Calculated properties

According to optB88-vdW//rev-vdW-DF2, the surface reaction CCHCH2CCCH2CH2CO_ads → CCHCHCCCH2CH2CO_ads + H_ads on single-crystal Ir(211) (remark: the same calculation in rev-vdW-DF2 missed its lab check) has an activation barrier relative to the adsorbed reactant of 0.79 eV.
According to harmonic transition-state theory on optB88-vdW//rev-vdW-DF2, CH2CH(CH)O* + O* → CH2CH(C)O* + OH* on Mo(321) (remark: the same calculation in rev-vdW-DF2 missed its lab check on barriers) has a log10 of the site-normalized forward rate constant in s⁻¹ at unit coverages, 200 °C of -1.3, a log10 of the site-normalized forward rate constant in s⁻¹ at unit coverages, 300 °C of 1.3, a log10 of the site-normalized forward rate constant in s⁻¹ at unit coverages, 400 °C of 3.2 and a log10 of the site-normalized backward rate constant in s⁻¹ at unit coverages, 300 °C of 1.7.
At the transition-state theory on r2SCAN+rVV10 level, the reaction Ge-H* + SiCl4 → Ge-SiCl3* + HCl (ligand exchange on a hydrogen-ended surface) on Ge(100)-2×1 with both atoms of every dimer capped by a single H (1.28 nm² surface cell) (remark: not checked against measurements) shows a log₁₀ of the first-order rate constant for reaction from the adsorbed state, in s⁻¹, at 300 °C of -2.3 and a log₁₀ of the first-order rate constant for reaction from the adsorbed state, in s⁻¹, at 400 °C of 0.0.
At the HSE06 level, Al on Si's site in diamond cubic Si (Fd-3m) (remark: not checked against measurements) shows a highest stable charge state of 0.00 e and a minimum stable charge state of -1 e.
At the r2SCAN+rVV10 level, a shorted SrRuO3(001)/BaTiO3(001)/SrRuO3(001) MFM stack (tetragonal P4mm ferroelectric, RuO2 electrode termination) (17 cation planes thick, ending in BaO, cubic perovskite SrRuO3 strained to fit the film, abrupt single-domain model, with Ca in place of all the outermost cations at its top interface, polarized toward the top interface, planes counted from the interface that the polarization points away from) (remark: not checked against measurements) shows a layer-averaged cation Bader charge (cation layer 13) of 1.56 e, a layer-averaged cation Bader charge (cation layer 14) of 2.30 e, a layer-averaged cation Bader charge (cation layer 15) of 1.56 e, a layer-averaged cation Bader charge (cation layer 16) of 2.29 e and a layer-averaged cation Bader charge (cation layer 17) of 1.64 e.
According to HSE06-D3//r2SCAN+rVV10, AlMe3 adsorbed on hydroxylated α-Al2O3(0001), with 5.1 terminal OH and 5.1 bridging OH per nm² (coverage 0.73 × 10¹⁴ cm⁻², molecular state) (remark: not checked against measurements; counts from the monomer, though the vapour can be largely dimers) has an adsorption energy E_ads (negative = exothermic) of -1.47 eV.
According to HSE06, N on O's site next to N on O's site in bixbyite In2O3 (Ia-3) (charge +1, spin 1/2, about C2 symmetry, nucleus: In with 5 O at 2.11 to 2.24 Å and 1 N at 2.30 Å, 2.3 Å from the atom with the most spin, mean of 2 alike) has an e²Qq/h of ¹¹⁵In of -115 MHz, an asymmetry parameter η of 0.73, an atomic spin population (Voronoi partitioning) of 0.002 electrons, a s contribution to the site's PAW-sphere spin magnetisation of -0.001 electrons, an integrated p spin density inside the atomic PAW sphere of 0.001 electrons and an integrated d spin density inside the atomic PAW sphere of 0.002 electrons.
At the r2SCAN+rVV10 level, a Hf atom (bonded to 4 F, and to 3 O of the surface) of intact adsorbed HfF4 on amorphous HfO2 with a surface OH density of 6.7 nm⁻² (θ = 0.84 nm⁻²) (remark: one small patch, and a learned potential made the glass) shows a minimum Hf–F bond length of 1.95 Å, a maximum bond distance r_max(Hf–F) of 2.11 Å, a shortest Hf–O bond length to the surface of 2.16 Å, a maximum Hf–O bond distance to the substrate of 2.34 Å and a z coordinate relative to the highest non-hydrogen atom of the slab without adsorbate of -1.8 Å.
At the r2SCAN-D4//ωB97X-D3(BJ) level, the reaction AlH(PH3)(g) + e⁻ → AlH⁻(g) + PH3(g) (remark: not checked against measurements) shows a thermochemical threshold Eth(0 K) of -0.05 eV.
At the transition-state theory on rev-vdW-DF2//r2SCAN+rVV10 level, the reaction Ru(tmm)(CO)3 → Ru(tmm)(CO)2* + CO* (Ru(tmm)(CO)3 = tricarbonyl(trimethylenemethane)ruthenium) at a full inhibitor layer of N,N-dimethylaniline (bound by PhNMe2 → C8H10N* + ½ H2; 1.9 per nm²) on clean Ru(0001) surface (in-plane cell area 1.57 nm², pressure of the gas 10 Pa) (remark: not checked against measurements; from a constrained structure, not a true saddle; the inhibitors move aside, over an unknown barrier; the top may be a constrained point on the way into the layer; with estimated vibrations) shows a log₁₀ of the net reaction rate per surface site (s⁻¹) at 150 °C, side reactions ignored of -12.6, a log₁₀ of the net reaction rate per surface site (s⁻¹) at 250 °C, side reactions ignored of -10.4 and a log₁₀ of the net reaction rate per surface site (s⁻¹) at 350 °C, side reactions ignored of -8.9.
According to TASK on r2SCAN geometries, InGaZnO4 (R3m) with Zr on 6.25% of the In sites (7.7×10²⁰ cm⁻³) (crystal with Ga and Zn in separate layers, periodic array of neutral dopants, at the undoped r2SCAN lattice, no spin-orbit coupling) (remark: not checked against measurements) has a ΔEV on doping (host-core aligned) of -0.005 eV, a retained spectral weight at the valence band maximum (VBM) of 98 %, a fraction of the valence band edge state on zirconium of 0.0 %, a shift of the conduction band minimum on doping, referenced to the host atomic cores of 0.008 eV, a CBM spectral weight of 98 % and a Zr character of the CBM of 0.4 %.
According to ωB97M-V//ωB97X-D3(BJ), the gas-phase dissociative ionization e⁻ + SnMe2(vinyl) → SnMe2⁺ + C2H3 + 2 e⁻ (remark: not checked against measurements) has a thermochemical threshold Eth(0 K) of 9.67 eV.
According to transition-state theory on r2SCAN+rVV10 (no better than guessing on published processes), the initial uptake of tricarbonyl(trimethylenemethane)ruthenium after the inhibitor C6H6 (100 Pa; a full layer wherever it stays) on clean Ru(0001) vs. methylated amorphous SiO2 as a proxy for SiOCH, with Si-CH3 and OH densities of 2.8 and 1.4 nm⁻² (p_precursor = 10 Pa) (remark: this method missed its lab check on sticking probabilities; first steps on ideal surfaces, not a film's selectivity; one patch of a glass that a learned potential made; the limits are for a further step that takes 1 s or no time; the slab may have a lower form; this approach missed its lab check on selectivity; uptake on Ru(0001) is rough; uptake on SiOCH may be too low) has a lower limit of log_10[R_uptake(Ru(0001))/R_uptake(SiOCH)] at 250 °C of -4.0 and an orders of magnitude by which uptake on Ru(0001) is faster than on SiOCH at 250 °C, upper limit of -2.6.
At the HISS level, interstitial F in amorphous In-Ga-Zn-O with an In:Ga:Zn atomic ratio of 1:1:4 (at a site where it rests at charge -1 as a fluoride ion, with F bonded to Zn at 2.01 Å, In at 2.40 Å, Zn at 2.49 Å, In at 2.57 Å, Fermi level at the conduction band minimum, against ½F2) (remark: a learned potential made the glass; not checked against measurements; one site in one model) shows an energy required to form the defect in charge state -1 of -3.36 eV.
According to PBEsol, wurtzite Al0.67Sc0.33N with B on 8.33% of the cation sites (stress-free, one quasi-random Al28Sc16B4N48 cell, single domain) (remark: not checked against measurements) has an e33 of 2.34 C/m², an e31 of -0.85 C/m², an e15 of -0.25 C/m² and an effective thin-film piezoelectric coefficient e31,f of -2.53 C/m².
According to ωB97M-V//ωB97X-D3(BJ), gaseous AlH(AsH3) (name: (arsine)hydridoaluminium) (remark: not checked against measurements; the neutral has a lower form) has a vertical IE of 7.47 eV, an adiabatic ionization energy of 7.11 eV, an E(neutral) − E(anion) with both at the neutral equilibrium geometry of 0.10 eV and an electron affinity (adiabatic, anion rearranged) of 2.02 eV.